DFT results

Crystal	Symmetry	Method	Result
SrBi2Te4	R-3m	HSE	theoretical direct band gap 1.29 eV; theoretical band gap with SOC 0.34 eV; theoretical density 6.59 g/cm³; decomposition energy ΔEd (compound minus competing phases) 39 meV per atom
lithium nitridovanadate (Li7VN4)	#215	r²SCAN	theoretical direct band gap 2.94 eV